According to PBEsol on HSE06 geometries, Cu on Zn's site next to S on O's site in wurtzite ZnO (space group P63mc) (charge 0, spin 1/2, about Cs symmetry, nucleus: Cu with 3 O at 1.91 to 2.12 Å and 1 S at 2.22 Å, part of the defect and with the most spin) (remark: transition-metal guests' couplings missed their lab check; much of the isotropic part may be the PAW potential's error; the orbital term is left out, and may be large) has a ⁶³Cu isotropic hyperfine constant of -104 MHz.